DFT results

Calculations on solid Zn2(S2CNEt2)4 (molecular solid, space group: P21/c, formula units per primitive cell: 2) with rev-vdW-DF2 yield an average length of the Zn–S bonds of 2.380 Å, a shortest intermolecular C···H distance of 2.59 Å, a shortest intermolecular S···H distance of 2.83 Å, a minimum intermolecular C–C distance of 3.41 Å and a shortest intermolecular Zn···C distance of 3.99 Å.